Computed values

| Compound | Symmetry | Functional | Formation enthalpy [eV/atom] |
|---|---|---|---|
| BaLa2O4 | Fd-3m | r2SCAN | -3.41 |
| orthorhombic Sc7Pd2Te2 | #44 | r2SCAN | -0.85 |
| Sm11Ni4In9 | Cmmm | r2SCAN | -0.60 |
| orthorhombic Ge2Se3 | #62 | r²SCAN+rVV10 | -0.18 |
| tetragonal Hf2PdH2 | #139 | r2SCAN | -0.55 |
| monoclinic Y4O | #15 | r2SCAN | -1.21 |
| orthorhombic Ac3AlSe6 | #36 | r²SCAN+rVV10 | -2.04 |
| Ta2NiRh5 | Pbam | r2SCAN | -0.60 |
| tetragonal La2Rh2Sn | #127 | r2SCAN | -0.84 |
| monoclinic Pd6AgHg5 | #10 | r2SCAN | -0.22 |
| trigonal SbTe | #164 | r²SCAN+D4 | -0.10 |
| ZnBe3Te4 | P-43m | r²SCAN+rVV10 | -0.46 |